Simulation summary

With RPBE//r²SCAN+rVV10, we obtain for the reaction Si2H5* + H* → SiH2* + SiH4(g) (elimination from an adsorbed fragment; the group's SiH3 leaves with the other site's H, and its Si atom bonds to that site) at neighbouring atoms of two dimers in one row (Ge-Si2H5 and Ge-H) on otherwise H-saturated Ge(001)(2×1) (2.56 nm² cell) (remark: not checked against measurements; a lower path may exist) a ΔE‡ of 2.35 eV and a reverse activation energy from the adsorbed products of 1.50 eV.

Calculations on the etch step (*N)2(*NH)HfF + HF(g) → (*N)2HfF2···*NH2 (HF adding across the Hf-N back bond (to *NH); Hf in place of the reacting Si atom; the site also has a dative bond to *NH) on (0001) surface of β-Si3N4 terminated by NH2 (6.0 nm⁻²) and NH (6.0 nm⁻²) (1.50 nm² cell) with HSE06-D3(BJ)//r²SCAN+rVV10 with a ωB97M-V cluster correction (remark: r2SCAN+rVV10 missed its lab check on barriers) yield an activation energy relative to the start of the reaction path of 0.64 eV, a transition-state energy minus the sum of the isolated reactant energies of -0.06 eV, an energy barrier for the reverse reaction of 1.59 eV and a largest energy rise from any state to a later one on the reaction profile (overall barrier) of 0.64 eV.

With RPBE//r²SCAN+rVV10, we obtain for the reaction Si-H* + SiH2(NHtBu)2 → Si-SiH2(NHtBu)* + tBuNH2 (ligand exchange on a hydrogen-ended surface) on Si(100)-(2×1), with one H on each dimer atom (1.18 nm² cell) (remark: not checked against measurements; a lower path may exist; crowded by its periodic images; the saddle may be that of another motion) an activation energy Ea measured from the adsorbed state of 1.22 eV, an energy of the activated complex with the isolated reactants taken as zero of 1.60 eV, a barrier of the reverse reaction (largest minimum-to-saddle energy rise) of 0.99 eV and a maximum rise in energy from any state to a later one on the full reaction and desorption profile of 1.60 eV.

With HSE06-D3(BJ)//r²SCAN+rVV10, we obtain for the etch step H2O2(g) → H2O (near the surface, with no covalent bond to it) + O (on its neighbour Si and a further Si), with the surface's Si-Si parted (the first reaction of H2O2 near the Ge-Si back bond of (*Si)2(*SiH)GeH) on Si0.5Ge0.5(100)-(2×1), with one H on each dimer atom (near the site: one Si atom starts bonded to Si at 2.35, Ge at 2.38, Ge at 2.40, Ge at 2.41 Å, 1.22 nm² cell) (remark: r2SCAN+rVV10 missed its lab check on barriers; another bond may react more easily; one random arrangement of the alloy) an Ea from the adsorbed state of 1.02 eV, a relative energy of the transition state, with the separated reactants as zero of 0.75 eV, an energy barrier for the back reaction of 5.66 eV and an effective activation energy Ea,eff (largest uphill climb from any state to a later one) of 1.02 eV.

With ωB97M-V//r²SCAN+rVV10, we obtain for the ligand transfer F* + CCl4 → Cl* + CFCl3, which hands Cl to a top Zr atom (originally bonded to 6 F) on β-ZrF4(100) (1.54 nm² cell) (remark: r2SCAN+rVV10 missed its lab check on barriers) an Ea from the adsorbed state of 0.73 eV, a relative energy of the transition state, with the separated reactants as zero of 0.19 eV and a reverse activation energy from the adsorbed products of 0.33 eV.

With rev-vdW-DF2//r²SCAN+rVV10, we obtain for the etch step *NH + HF(g) → F (on 1 Ti) + *NH-H (HF splitting its H-F bond) on TiN(111), with a full layer of NH in the places of the next N (0.93 nm² cell) (remark: not checked against measurements; a lower path may exist; a surface atom is also pulled from its site) an Ea from the adsorbed state of 0.76 eV, a relative energy of the transition state, with the separated reactants as zero of 0.34 eV and an energy barrier for the back reaction of 0.64 eV.

With HSE06-D3(BJ)//r²SCAN+rVV10, we obtain for the reaction O-Ta(NtBu)(NMe2)2* + NH3 → O-Ta(NtBu)(NH2)(NMe2)* + HNMe2 (co-reactant's ligand exchange; following O-H* + Ta(NtBu)(NMe2)3 → O-Ta(NtBu)(NMe2)2* + HNMe2; the grafted Ta is bonded to one O of the surface) on α-cristobalite SiO2(101) slab with 4.9 single Si–OH groups per square nanometer of surface (1.63 nm² cell) (remark: r2SCAN+rVV10 missed its lab check on barriers; a lower path may exist) an activation energy Ea measured from the adsorbed state of 0.91 eV, an energy of the activated complex with the isolated reactants taken as zero of 0.32 eV, a reverse activation energy relative to the adsorbed products of 0.65 eV and a maximum rise in energy from any state to a later one on the full reaction and desorption profile of 0.91 eV.

With r²SCAN+rVV10, we obtain for the reaction H2O → OH* + H* (dissociative adsorption) on Cu(100) surface, no adsorbates or surface termination groups (1.01 nm² cell) (remark: this method missed its lab check on barriers) an Ea from the adsorbed state of 0.82 eV, a ΔE‡ measured from the infinitely separated reactants of 0.33 eV and an activation energy for the back reaction of 1.00 eV.